Calculated properties

surface formed when 3.4 F atoms per nm² are added to clean Si(100) with p(2×2) dimer buckling, recoil ejection of SiF from the surface, 8.549 eV of recoil energy imparted along the outward normal to the entire SiF moiety, attached via 3 Si–Si bonds with its Si lying 1.52 Å beneath the topmost atom, 1.18 nm² simulation cell, 0 K, single run by r2SCAN molecular dynamics => F_restoring on SiF at t = 108.12 fs 0.65 eV/Å, F_restoring on SiF at t = 137.54 fs 0.40 eV/Å, F_restoring on SiF at t = 176.77 fs 0.20 eV/Å